First-principles data

rutile TiO2, ruthenium substituting for titanium (Ru_{Ti}), charge +2, spin 1, about C2 symmetry, nucleus: Ti with 6 O at 1.83 to 2.12 Å, 3.04 Å from the atom with the most spin, mean of 2 alike / HSE06 (remark: hardly checked against measurements for such a metal) / isotropic ⁴⁷Ti hyperfine coupling a: -5.12 MHz / axial ⁴⁷Ti hyperfine coupling b (A∥ = a + 2b): -0.75 MHz